Computed values

Within TM, cubic CaF₂ (calcium fluoride) [Fm3̄m] is found to have a median photon energy hν for optical transitions of 12.28 eV. Sn substituting for Al (site 1 of 2) in Ga2AlP3 [Pm] (1 in 4) was studied in hybrid DFT (HSE06) (remark: doubtful: it includes the strain energy of another functional's geometry), where its substitution energy E_sub equals 2.6 eV. tetragonal LaAuGa₆ intermetallic [P4/mmm] was studied in PET-OMAD-S (machine-learned potential), where its atomic volume equals 19 A^3/atom. orthorhombic ScMnAlS₄ (scandium manganese aluminum sulfide) [Imma] was studied in DFT (PBEsol), where its density of electronic states g(E) within roughly 0.4 eV on either side of the Fermi level equals 0.223 states/eV per atom and its maximum local spin moment equals 4.133 μ_B.